* tetragonal Fe₃S₂I₅ (I4̄): r2SCAN+U+rVV10 ρ 4.17 g/cm³, energy relative to the most stable decomposition products 157 meV/atom
* orthorhombic BaTiAs₂ (Cccm): r²SCAN ρ 4.73 g/cm³, atomisation energy per atom 4.16 eV atom⁻¹, electronic density of states at the Fermi level N(E_F) 0.053 per eV per atom
* SrYO2 (P21/m): r²SCAN ρ 4.65 g/cm³, energy relative to the most stable decomposition products 66 meV/atom, electronic density of states at the Fermi level N(E_F) 0.10 per eV per atom
* monoclinic NiFe₃O₅F (C2): r2SCAN+U ρ 5.26 g/cm³, energy relative to the most stable decomposition products 29 meV/atom
* triclinic BiSc₂O₅ (P1): r2SCAN+rVV10 ρ 6.12 g/cm³, energy relative to the most stable decomposition products 56 meV/atom, atomisation energy per atom 5.98 eV atom⁻¹
* orthorhombic Fe₆Pd (Cmmm): r²SCAN ρ 8.47 g/cm³, energy relative to the most stable decomposition products 8 meV/atom, atomisation energy per atom 4.62 eV atom⁻¹, electronic density of states at the Fermi level N(E_F) 0.44 per eV per atom
* rhombohedral ZnWSiN₄ (R3m): r²SCAN ρ 6.90 g/cm³, energy relative to the most stable decomposition products 391 meV/atom, atomisation energy per atom 5.11 eV atom⁻¹, electronic density of states at the Fermi level N(E_F) 0.43 per eV per atom
* orthorhombic iron ditelluride (Pnma): r2SCAN+rVV10 ρ 8.02 g/cm³, atomisation energy per atom 3.34 eV atom⁻¹ [experiment: FeTe2 (Pnnm): density 8.094 g/cm³ (300 K), cohesive energy 3.02 eV per atom (atomization enthalpy at 298 K, from formation enthalpy)]
* trigonal Cu₃AsP (P3̄m1): r2SCAN+rVV10 ρ 6.52 g/cm³, energy relative to the most stable decomposition products 28 meV/atom, atomisation energy per atom 3.84 eV atom⁻¹, electronic density of states at the Fermi level N(E_F) 0.39 per eV per atom
* monoclinic vanadium monoxide (C2/m): r²SCAN ρ 5.46 g/cm³, energy relative to the most stable decomposition products 31 meV/atom, atomisation energy per atom 5.99 eV atom⁻¹, electronic density of states at the Fermi level N(E_F) 0.68 per eV per atom [experiment: VO (Fm-3m): cohesive energy 1195 kJ/mol, or 6.193 eV per atom (heats of formation); VO (rock-salt, Fm-3m): density 5.758 g/cm³ (287 K)]
* orthorhombic trisodium borate (Cmcm): r²SCAN ρ 2.59 g/cm³, energy relative to the most stable decomposition products 41 meV/atom, atomisation energy per atom 4.66 eV atom⁻¹
* SC16 gallium(III) arsenide: r²SCAN ρ 5.70 g/cm³, energy relative to the most stable decomposition products 164 meV/atom, atomisation energy per atom 3.14 eV atom⁻¹, electronic density of states at the Fermi level N(E_F) 0.00 per eV per atom [experiment: GaAs (F-43m): cohesive energy 651 kJ/mol (298 K, from formation enthalpies); GaAs (phase not stated): density 5.34 g/cm³ (single crystal, 4 K)]
* NaAl(CO3)(OH)2 (Imma): r²SCAN ρ 2.45 g/cm³, energy relative to the most stable decomposition products -11 meV/atom, atomisation energy per atom 5.09 eV atom⁻¹ [experiment: density 2.42 g/cm³ (dawsonite)]
* rhombohedral ZrCo₃ (R3̄m): r²SCAN ρ 8.33 g/cm³, energy relative to the most stable decomposition products 49 meV/atom, atomisation energy per atom 5.13 eV atom⁻¹, electronic density of states at the Fermi level N(E_F) 1.05 per eV per atom
* orthorhombic cobalt ditelluride (Pbca): r2SCAN+rVV10 ρ 8.02 g/cm³, energy relative to the most stable decomposition products 16 meV/atom, atomisation energy per atom 3.51 eV atom⁻¹, electronic density of states at the Fermi level N(E_F) 0.23 per eV per atom [experiment: CoTe2 (marcasite, Pnnm): density 8 g/cm³ (from X-ray cell), cohesive energy 3.1 eV per atom (atomization enthalpy at 298 K, emf cell)]
* cubic K₂LiAlH₆ (Fm3̄m): r²SCAN ρ 1.67 g/cm³, energy relative to the most stable decomposition products 7 meV/atom, atomisation energy per atom 2.45 eV atom⁻¹ [experiment: K2LiAlH6 (R-3m): density 1.571 g/cm³]
* CoFeF6 (P-1): r2SCAN+U ρ 3.30 g/cm³, energy relative to the most stable decomposition products 17 meV/atom
* orthorhombic indium sulphide (Fddd): r2SCAN+rVV10 ρ 4.78 g/cm³, atomisation energy per atom 3.65 eV atom⁻¹ [experiment: In2S3 (I41/amd): cohesive energy 3.45 eV per atom (heats of formation); In2S3 (β, I41/amd): density 4.63 g/cm³ (300 K)]
* orthorhombic TiNbAsSe (Pmc2₁): PBEsol ρ 7.11 g/cm³, energy relative to the most stable decomposition products 95 meV/atom, electronic density of states at the Fermi level N(E_F) 0.50 per eV per atom
* orthorhombic La₂CuFeO₆ (Pmn2₁): r2SCAN+U ρ 6.91 g/cm³, energy relative to the most stable decomposition products -3 meV/atom
* trigonal AgZn₂InS₄ (P3m1): r2SCAN+rVV10 ρ 5.09 g/cm³, atomisation energy per atom 3.42 eV atom⁻¹
* orthorhombic FrDy₂AlO₅ (Pnma): r²SCAN ρ 7.48 g/cm³, energy relative to the most stable decomposition products 169 meV/atom
* orthorhombic SrMg₂O₃ (Pmm2): r²SCAN ρ 4.02 g/cm³, energy relative to the most stable decomposition products 143 meV/atom, atomisation energy per atom 5.12 eV atom⁻¹
* cubic magnesium iron hexahydride (Fm3̄m): r²SCAN ρ 2.85 g/cm³, energy relative to the most stable decomposition products -132 meV/atom, atomisation energy per atom 2.78 eV atom⁻¹ [experiment: density 2.72 g/cm³]
* orthorhombic AgZrNS (Pmmn): r²SCAN ρ 6.04 g/cm³, atomisation energy per atom 5.30 eV atom⁻¹
* rhombohedral Cr₂Be₁₇ (R3̄m), non-spin-polarized: r²SCAN ρ 2.75 g/cm³, atomisation energy per atom 3.77 eV atom⁻¹, electronic density of states at the Fermi level N(E_F) 0.429 per eV per atom
* rhombohedral Na₂AlIO₆ (R3): r2SCAN+rVV10 ρ 4.24 g/cm³, atomisation energy per atom 4.18 eV atom⁻¹
* triclinic LaCu₂InO₅ (P1): r²SCAN ρ 6.29 g/cm³, energy relative to the most stable decomposition products 51 meV/atom, atomisation energy per atom 4.99 eV atom⁻¹
* tetragonal GaTi₈N₄ (I4/m): r²SCAN ρ 5.20 g/cm³, energy relative to the most stable decomposition products 49 meV/atom, atomisation energy per atom 5.96 eV atom⁻¹, electronic density of states at the Fermi level N(E_F) 0.51 per eV per atom
* monoclinic Zr₂Se₅ (P2₁/m): r2SCAN+rVV10 ρ 5.50 g/cm³, atomisation energy per atom 5.02 eV atom⁻¹
* Zn3Sb2P4 (P21/c), no spin: r2SCAN+rVV10 ρ 4.57 g/cm³, atomisation energy per atom 2.93 eV atom⁻¹
* orthorhombic KCaAsO₄·8H₂O (Amm2): r2SCAN+rVV10 ρ 2.09 g/cm³, energy relative to the most stable decomposition products -9 meV/atom, atomisation energy per atom 3.88 eV atom⁻¹